compound & symmetry & system & method & strain normal to the (0001) plane [%] \\
\hline
LuBaP₂O₈ & P-3m1 & (0001) biaxial strain, ε = +2% & r2SCAN & -1.663 \\